First-principles data

monoclinic BaAl₂GeO₆ [#15]
functional: DFT-r2SCAN
mean Bader basin volume (Ba): 24.1 Å³
mean Bader basin volume (Al): 3.6 Å³
mean Bader basin volume (Ge): 7.5 Å³
mean Bader basin volume (O): 17.0 Å³